First-principles data

Sr4H4I3Br [P4mm]; DD-r²SCANH with spin-orbit coupling; energy by which the lowest direct gap exceeds the band gap with the DD-r2SCANH functional: 0.05 eV
TlY(CO3)2 [R-3]; DD-r²SCANH with spin-orbit coupling; energy by which the lowest direct gap exceeds the band gap with the DD-r2SCANH functional: 0.14 eV
inverse spinel magnesium gallate [Imma]; DD-r²SCANH with spin-orbit coupling; energy by which the lowest direct gap exceeds the band gap with the DD-r2SCANH functional: 0.00 eV
Rb₆ZnS₄ [P6₃mc]; DD-r²SCANH with spin-orbit coupling; energy by which the lowest direct gap exceeds the band gap with the DD-r2SCANH functional: 0.00 eV
Na2LiNbO4 [P2/c]; DD-r²SCANH with spin-orbit coupling; energy by which the lowest direct gap exceeds the band gap with the DD-r2SCANH functional: 0.08 eV
Sr(PF₆)Cl [P4/nmm]; DD-r²SCANH with spin-orbit coupling; energy by which the lowest direct gap exceeds the band gap with the DD-r2SCANH functional: 0.00 eV
Cs₃BiO₃ [P2₁3]; DD-r²SCANH with spin-orbit coupling; energy by which the lowest direct gap exceeds the band gap with the DD-r2SCANH functional: 0.00 eV
silver tricyanomethanide (AgC₄N₃) [Cmcm]; DD-r²SCANH with spin-orbit coupling; energy by which the lowest direct gap exceeds the band gap with the DD-r2SCANH functional: 0.10 eV
Cs2ThCl6 [P-3m1]; DD-r²SCANH with spin-orbit coupling; energy by which the lowest direct gap exceeds the band gap with the DD-r2SCANH functional: 0.00 eV
γ-tellurium dioxide [P2₁2₁2₁]; DD-r²SCANH with spin-orbit coupling; energy by which the lowest direct gap exceeds the band gap with the DD-r2SCANH functional: 0.27 eV
GaNH₂ [P3̄m1]; DD-r²SCANH with spin-orbit coupling; energy by which the lowest direct gap exceeds the band gap with the DD-r2SCANH functional: 0.00 eV
CsInO₂ [I4̄2d]; DD-r²SCANH with spin-orbit coupling; energy by which the lowest direct gap exceeds the band gap with the DD-r2SCANH functional: 0.00 eV